First-principles data

polar o-Hf$_{0.5}$Zr$_{0.5}$O$_{2}$ co-doped on the cation sublattice with In (12.5%) and Nb (12.5%) (no applied stress, one quasirandom Hf$_{12}$Zr$_{12}$In$_{4}$Nb$_{4}$O$_{64}$ supercell, single-domain homogeneous reversal, Pbcm-mediated, O crossing from one side of the cation planes to the other) was studied in PBEsol (remark: not checked against measurements), where its energy barrier to polarisation reversal, ΔE$_{b}$ equals 132.9 meV per formula unit, its total energy change on polarization reversal with the dopant configuration frozen equals 2.6 meV per formula unit and its P$_{s}$ = ΔP/2 along the c axis equals 67.7 μC/cm2.

wurtzite-structure AlN with 18.8% cation-site occupancy by hafnium and 6.25% charge-compensating metal-site vacancies (zero pressure, single Al$_{36}$Hf$_{9}$N$_{48}$ SQS realization, uniform (no nucleation or domain walls) switching through the layered hexagonal structure) was studied in r2SCAN+rVV10 (remark: not checked against measurements), where its energy barrier to polarisation reversal, ΔE$_{b}$ equals 97.3 meV per formula unit, its total energy change on polarization reversal with the dopant configuration frozen equals 11.3 meV per formula unit and its P$_{s}$ = ΔP/2 along the c axis equals 110.9 μC/cm2.

w-AlN:In with In at 16.7% of cation sites (film orientation (0001), biaxial strain +2%, one Al$_{40}$In$_{8}$N$_{48}$ SQS, switching path: uniform, via layered hexagonal) was studied in LDA (remark: not checked against measurements), where its energy barrier to polarisation reversal, ΔE$_{b}$ equals 344.8 meV per formula unit, its total energy change on polarization reversal with the dopant configuration frozen equals 0.1 meV per formula unit and its P$_{s}$ = ΔP/2 along the c axis equals 122.6 μC/cm2.

Within r2SCAN+rVV10, (Mg, Ta)-codoped w-AlN with Mg on 4.17% and Ta on 2.08% of cation sites (zero pressure, single Al$_{45}$Mg$_{2}$TaN$_{48}$ SQS realization, uniform (no nucleation or domain walls) switching through the layered hexagonal structure) (remark: not checked against measurements) is found to have an energy barrier to polarisation reversal, ΔE$_{b}$ of 193.5 meV per formula unit, a total energy change on polarization reversal with the dopant configuration frozen of 1.2 meV per formula unit and a P$_{s}$ = ΔP/2 along the c axis of 132.5 μC/cm2.

polar o-Hf$_{0.5}$Zr$_{0.5}$O$_{2}$ co-doped with cation-site V (12.5%) and anion-site N (6.25%) (zero stress, single Hf$_{14}$Zr$_{14}$V$_{4}$O$_{60}$N$_{4}$ SQS, homogeneous polarization switching via the tetragonal phase) was studied in LDA (remark: not checked against measurements; the tetragonal structure is distorted), where its energy barrier to polarisation reversal, ΔE$_{b}$ equals 65.7 meV per formula unit, its total energy change on polarization reversal with the dopant configuration frozen equals 27.3 meV per formula unit and its P$_{s}$ = ΔP/2 along the c axis equals 44.5 μC/cm2.

polar orthorhombic (Pca21) ZrO$_{2}$ with Fe on 6.25% of the cation sites and compensating vacancies on 1.56% of the O sites (fully relaxed at zero stress, one Zr$_{30}$Fe$_{2}$O$_{63}$ special quasirandom structure, uniform switching path that exchanges the polar and spacer layers) was studied in PBEsol (remark: not checked against measurements), where its energy barrier to polarisation reversal, ΔE$_{b}$ equals 36.7 meV per formula unit, its total energy change on polarization reversal with the dopant configuration frozen equals 17.8 meV per formula unit and its P$_{s}$ = ΔP/2 along the c axis equals 48.6 μC/cm2.

Within HSE06 on r2SCAN+rVV10 geometries, polar orthorhombic (Pca21) HfO$_{2}$ with Fe on 6.25% of the cation sites and compensating vacancies on 1.56% of the O sites (zero stress, single Hf$_{30}$Fe$_{2}$O$_{63}$ SQS, homogeneous polarization switching via the tetragonal phase) (remark: not checked against measurements; the tetragonal structure is distorted) is found to have an energy barrier to polarisation reversal, ΔE$_{b}$ of 56.5 meV per formula unit.

polar orthorhombic (Pca21) Hf$_{0.5}$Zr$_{0.5}$O$_{2}$ with Gd on 6.25% of the cation sites and compensating vacancies on 1.56% of the O sites (ε = -3% (biaxial), (001) film, Hf$_{15}$Zr$_{15}$Gd$_{2}$O$_{63}$ SQS supercell, uniform P reversal along the tetragonal-mediated path) was studied in HSE06 on r2SCAN+rVV10 geometries (remark: not checked against measurements), where its energy barrier to polarisation reversal, ΔE$_{b}$ equals 47.2 meV per formula unit.

wurtzite ZnO with Li on 8.33% of the cation sites and In on 8.33% of the cation sites (stress-free, one quasi-random Zn40Li4In4O48 cell, lowest unconstrained path found for polarization reversal in 48 formula units) was studied in LDA (remark: not checked against measurements), where its energy barrier to polarisation reversal, ΔE$_{b}$ equals 53.1 meV per formula unit.

Within PBEsol, polar orthorhombic (Pca21) HfO$_{2}$ with La on 6.25% of the cation sites and compensating vacancies on 1.56% of the O sites (fully relaxed at zero stress, one Hf$_{30}$La$_{2}$O$_{63}$ special quasirandom structure, uniform switching path that exchanges the polar and spacer layers) (remark: not checked against measurements; another path to the same state is lower) is found to have an energy barrier to polarisation reversal, ΔE$_{b}$ of 79.2 meV per formula unit.

wurtzite Al0.83Sc0.17N with In on 2.08% of the cation sites (stress-free, one quasi-random Al39Sc8InN48 cell, uniform polarization reversal through the layered hexagonal structure) was studied in r2SCAN+rVV10 (remark: not checked against measurements), where its energy barrier to polarisation reversal, ΔE$_{b}$ equals 162.3 meV per formula unit, its total energy change on polarization reversal with the dopant configuration frozen equals 1.5 meV per formula unit and its P$_{s}$ = ΔP/2 along the c axis equals 124.1 μC/cm2.

Within r2SCAN, polar orthorhombic (Pca21) Hf0.5Zr0.5O2 with Si on 6.25% of the cation sites ((111) film at -1% biaxial strain, one quasi-random Hf15Zr15Si2O64 cell, uniform polarization reversal through the tetragonal structure) (remark: not checked against measurements; the tetragonal structure is distorted) is found to have an energy barrier to polarisation reversal, ΔE$_{b}$ of 17.3 meV per formula unit, a total energy change on polarization reversal with the dopant configuration frozen of 10.7 meV per formula unit and a P$_{s}$ = ΔP/2 along the c axis of 38.7 μC/cm2.

Within r2SCAN+rVV10, polar orthorhombic (Pca21) HfO2 with Si on 6.25% of the cation sites ((001) film at -1% biaxial strain, one quasi-random Hf30Si2O64 cell, uniform polarization reversal with the polar and spacer layers swapping roles) (remark: not checked against measurements) is found to have an energy barrier to polarisation reversal, ΔE$_{b}$ of 45.3 meV per formula unit, a total energy change on polarization reversal with the dopant configuration frozen of -1.4 meV per formula unit and a P$_{s}$ = ΔP/2 along the c axis of 45.2 μC/cm2.

Within HSE06 on r2SCAN+rVV10 geometries, Hf$_{0.5}$Zr$_{0.5}$O$_{2}$ in the polar orthorhombic Pca2_1 structure with Y replacing 12.5% and Ti replacing 6.25% of the cations, charge-balanced by vacancies on 3.12% of the O sites (zero pressure, single Hf$_{13}$Zr$_{13}$Y$_{4}$Ti$_{2}$O$_{62}$ SQS realization, lowest switching path found with all atoms free to move independently, 32 f.u.) (remark: not checked against measurements) is found to have an energy barrier to polarisation reversal, ΔE$_{b}$ of 54.4 meV per formula unit.

Within LDA, w-Al$_{0.75}$Sc$_{0.25}$N:La with La at 2.08% of cation sites (zero pressure, single Al$_{35}$Sc$_{12}$LaN$_{48}$ SQS realization, uniform (no nucleation or domain walls) switching through the layered hexagonal structure) (remark: not checked against measurements) is found to have an energy barrier to polarisation reversal, ΔE$_{b}$ of 101.7 meV per formula unit, a total energy change on polarization reversal with the dopant configuration frozen of 11.9 meV per formula unit and a P$_{s}$ = ΔP/2 along the c axis of 116.4 μC/cm2.

polar orthorhombic ZrO$_{2}$ with Ge substituting for 6.25% of the cations (zero pressure, single Zr$_{30}$Ge$_{2}$O$_{64}$ SQS realization, lowest switching path found with all atoms free to move independently, 32 f.u.) was studied in r2SCAN+rVV10 (remark: not checked against measurements; the path passes a structure below both polar states), where its energy barrier to polarisation reversal, ΔE$_{b}$ equals 4.8 meV per formula unit.

wurtzite AlN with Lu on 33.3% of the cation sites ((0001) film at -1% biaxial strain, one quasi-random Al32Lu16N48 cell, uniform polarization reversal through the layered hexagonal structure) was studied in HSE06 on r2SCAN+rVV10 geometries (remark: not checked against measurements), where its energy barrier to polarisation reversal, ΔE$_{b}$ equals 397.7 meV per formula unit.

Within r2SCAN+rVV10, w-GaN:B with B at 16.7% of cation sites (film orientation (0001), biaxial strain +1%, one Ga$_{40}$B$_{8}$N$_{48}$ SQS, switching path: uniform, via layered hexagonal) (remark: not checked against measurements) is found to have an energy barrier to polarisation reversal, ΔE$_{b}$ of 394.3 meV per formula unit and a total energy change on polarization reversal with the dopant configuration frozen of 1.5 meV per formula unit.

Within HSE06 on r2SCAN+rVV10 geometries, polar orthorhombic (Pca21) Hf0.5Zr0.5O2 ((111) film at -3% biaxial strain, one quasi-random Hf16Zr16O64 cell, uniform polarization reversal with oxygen crossing the cation planes, through Pbcm) (remark: not checked against measurements) is found to have an energy barrier to polarisation reversal, ΔE$_{b}$ of 144.0 meV per formula unit.

Within r2SCAN+rVV10, polar orthorhombic ZrO$_{2}$ with Te substituting for 3.12% of the cations (no applied stress, one quasirandom Zr$_{31}$TeO$_{64}$ supercell, single-domain homogeneous reversal, Pbcm-mediated, O crossing from one side of the cation planes to the other) (remark: not checked against measurements) is found to have an energy barrier to polarisation reversal, ΔE$_{b}$ of 136.8 meV per formula unit, a total energy change on polarization reversal with the dopant configuration frozen of 0.0 meV per formula unit and a P$_{s}$ = ΔP/2 along the c axis of 68.0 μC/cm2.

Within HSE06 on r2SCAN+rVV10 geometries, polar orthorhombic (Pca21) Hf$_{0.5}$Zr$_{0.5}$O$_{2}$ with Y on 6.25% of the cation sites and compensating vacancies on 1.56% of the O sites ((001) film, 0% biaxial strain, one Hf$_{15}$Zr$_{15}$Y$_{2}$O$_{63}$ SQS, lowest-barrier unconstrained switching path found, 32 f.u.) (remark: not checked against measurements; the path passes a structure below both polar states) is found to have an energy barrier to polarisation reversal, ΔE$_{b}$ of 35.2 meV per formula unit.

Within HSE06 on r2SCAN+rVV10 geometries, polar o-HfO$_{2}$ co-doped with cation-site Ta (6.25%) and anion-site N (3.12%) (zero pressure, single Hf$_{30}$Ta$_{2}$O$_{62}$N$_{2}$ SQS realization, lowest switching path found with all atoms free to move independently, 32 f.u.) (remark: not checked against measurements) is found to have an energy barrier to polarisation reversal, ΔE$_{b}$ of 71.4 meV per formula unit.

Within r2SCAN+rVV10, w-GaN:Y with Y at 8.33% of cation sites ((0001) film, -3% biaxial strain, one Ga$_{44}$Y$_{4}$N$_{48}$ SQS, lowest-barrier unconstrained switching path found, 48 f.u.) (remark: not checked against measurements) is found to have an energy barrier to polarisation reversal, ΔE$_{b}$ of 108.9 meV per formula unit.

Within PBEsol, polar orthorhombic (Pca21) HfO2 with Al on 6.25% of the cation sites, Y on 6.25% of the cation sites and compensating vacancies on 3.12% of the O sites (stress-free, one quasi-random Hf28Al2Y2O62 cell, uniform polarization reversal with oxygen crossing the cation planes, through Pbcm) (remark: not checked against measurements; the polar phase is strongly distorted) is found to have an energy barrier to polarisation reversal, ΔE$_{b}$ of 157.3 meV per formula unit, a total energy change on polarization reversal with the dopant configuration frozen of 17.9 meV per formula unit and a P$_{s}$ = ΔP/2 along the c axis of 83.9 μC/cm2.